Calculated properties

r²SCAN run on hexagonal Mg₂AgAl₃ in No. 194 (remark: metallic, and in good metals electrons carry most of the heat) finished: bulk-to-shear modulus ratio = 2.26, longitudinal sound velocity = 5.73 km/s, S-wave velocity V_S = 3.03 km/s, average elastic wave velocity v_m = 3.38 km/s, Θ_D = 384 K, minimum lattice thermal conductivity = 0.95 W/(m K)
r²SCAN run on trigonal Ag₂Zr(PO₄)₂ in No. 147 finished: bulk-to-shear modulus ratio = 4.08, longitudinal sound velocity = 4.64 km/s, S-wave velocity V_S = 1.99 km/s, average elastic wave velocity v_m = 2.25 km/s, Θ_D = 276 K, minimum lattice thermal conductivity = 0.82 W/(m K)
r2SCAN+U run on rhombohedral CuFe(PO₄)₂ in No. 146 finished: bulk-to-shear modulus ratio = 2.90, longitudinal sound velocity = 7.29 km/s, S-wave velocity V_S = 3.54 km/s, average elastic wave velocity v_m = 3.98 km/s, Θ_D = 521 K, minimum lattice thermal conductivity = 1.5 W/(m K)
r2SCAN+rVV10 run on monoclinic C₅H₆CoO₄ in No. 13 finished: bulk-to-shear modulus ratio = 2.02, longitudinal sound velocity = 3.79 km/s, S-wave velocity V_S = 2.07 km/s, average elastic wave velocity v_m = 2.31 km/s, Θ_D = 329 K, minimum lattice thermal conductivity = 1.0 W/(m K)
r²SCAN run on monoclinic CaMg₉Au₃ in No. 12 (remark: metallic, and in good metals electrons carry most of the heat) finished: bulk-to-shear modulus ratio = 2.21, longitudinal sound velocity = 4.19 km/s, S-wave velocity V_S = 2.22 km/s, average elastic wave velocity v_m = 2.48 km/s, Θ_D = 268 K, minimum lattice thermal conductivity = 0.63 W/(m K)
r2SCAN+rVV10 run on monoclinic WTe₃ in No. 14 finished: bulk-to-shear modulus ratio = 1.92, longitudinal sound velocity = 2.81 km/s, S-wave velocity V_S = 1.56 km/s, average elastic wave velocity v_m = 1.74 km/s, Θ_D = 171 K, minimum lattice thermal conductivity = 0.36 W/(m K)
r²SCAN run on La2TiGe6 in Fm-3m (remark: metallic, and in good metals electrons carry most of the heat) finished: bulk-to-shear modulus ratio = 2.38, longitudinal sound velocity = 4.49 km/s, S-wave velocity V_S = 2.33 km/s, average elastic wave velocity v_m = 2.61 km/s, Θ_D = 282 K, minimum lattice thermal conductivity = 0.67 W/(m K)
r2SCAN+rVV10 run on La3AlVSe7 in P63 finished: bulk-to-shear modulus ratio = 2.10, longitudinal sound velocity = 3.92 km/s, S-wave velocity V_S = 2.11 km/s, average elastic wave velocity v_m = 2.36 km/s, Θ_D = 239 K, minimum lattice thermal conductivity = 0.52 W/(m K)
r²SCAN run on tetragonal Ca₃ScZn₄ in No. 123 (remark: metallic, and in good metals electrons carry most of the heat) finished: bulk-to-shear modulus ratio = 1.44, longitudinal sound velocity = 4.69 km/s, S-wave velocity V_S = 2.82 km/s, average elastic wave velocity v_m = 3.12 km/s, Θ_D = 328 K, minimum lattice thermal conductivity = 0.72 W/(m K)
r2SCAN+U run on triclinic In₃WO₇ in No. 1 finished: bulk-to-shear modulus ratio = 2.45, longitudinal sound velocity = 5.81 km/s, S-wave velocity V_S = 2.99 km/s, average elastic wave velocity v_m = 3.34 km/s, Θ_D = 433 K, minimum lattice thermal conductivity = 1.2 W/(m K)
r²SCAN run on cubic Ga₄As₃P in No. 215 finished: bulk-to-shear modulus ratio = 1.52, longitudinal sound velocity = 5.33 km/s, S-wave velocity V_S = 3.16 km/s, average elastic wave velocity v_m = 3.50 km/s, Θ_D = 371 K, minimum lattice thermal conductivity = 0.82 W/(m K)
r²SCAN run on tetragonal ThAsS in No. 129 (remark: metallic, and in good metals electrons carry most of the heat) finished: bulk-to-shear modulus ratio = 1.97, longitudinal sound velocity = 4.56 km/s, S-wave velocity V_S = 2.51 km/s, average elastic wave velocity v_m = 2.80 km/s, Θ_D = 295 K, minimum lattice thermal conductivity = 0.67 W/(m K)
r²SCAN run on tetragonal Y₆MgZn in No. 139 (remark: metallic, and in good metals electrons carry most of the heat) finished: bulk-to-shear modulus ratio = 1.51, longitudinal sound velocity = 4.31 km/s, S-wave velocity V_S = 2.55 km/s, average elastic wave velocity v_m = 2.83 km/s, Θ_D = 273 K, minimum lattice thermal conductivity = 0.55 W/(m K)
r²SCAN run on Ba2Cu2HfS5 in C2/m finished: bulk-to-shear modulus ratio = 1.78, longitudinal sound velocity = 4.35 km/s, S-wave velocity V_S = 2.46 km/s, average elastic wave velocity v_m = 2.74 km/s, Θ_D = 290 K, minimum lattice thermal conductivity = 0.65 W/(m K)
r²SCAN run on orthorhombic LaCu₃Ga₂ in No. 65 (remark: metallic, and in good metals electrons carry most of the heat) finished: bulk-to-shear modulus ratio = 2.01, longitudinal sound velocity = 4.67 km/s, S-wave velocity V_S = 2.55 km/s, average elastic wave velocity v_m = 2.85 km/s, Θ_D = 332 K, minimum lattice thermal conductivity = 0.84 W/(m K)
r²SCAN run on rhombohedral Rh₂AuSn₄ in No. 166 (remark: metallic, and in good metals electrons carry most of the heat) finished: bulk-to-shear modulus ratio = 2.94, longitudinal sound velocity = 4.06 km/s, S-wave velocity V_S = 1.97 km/s, average elastic wave velocity v_m = 2.21 km/s, Θ_D = 239 K, minimum lattice thermal conductivity = 0.59 W/(m K)